Calculated properties

wurtzite GaN in P63mc, Be on Ga's site next to Ca on Ga's site, charge -1, spin 1/2, about C1 symmetry, nucleus: Ga with 4 N at 1.94 to 1.96 Å, 4.46 Å from the atom with the most spin
functional: PBEsol on HSE06 geometries
remark: the sign means little, as η is near 1
⁶⁹Ga nuclear quadrupole coupling eQV_zz/h: -2.93 MHz